DFT results

compound; case; method; remark; net molecular charge (Bader) [e]; intramolecular bond distance [angstrom]; maximum displacement magnitude among the glass matrix atoms [angstrom]; strain energy stored in the glass [eV]
amorphous As2Se3; one H2 molecule, at one cell's lowest site, centred 3.09 Å from the nearest atom of the undisturbed glass, closest contact H to Se 2.98 Å, at rest; r²SCAN+rVV10; a learned potential made the glass; -0.03; 0.750; 0.32; 0.02